First-principles data

XeF₂/Si(100)-(2×1)-Cl (one Cl bonded to each dimer atom), molecular adsorption, coverage 0.85 nm⁻² / r2SCAN+rVV10 (remark: at best metastable, as a reacted form is lower in r2SCAN+rVV10) / shortest nonbonded distance from adsorbate Xe to surface Cl 3.66 Å / largest change in Xe-F bond length on adsorption 0.047 Å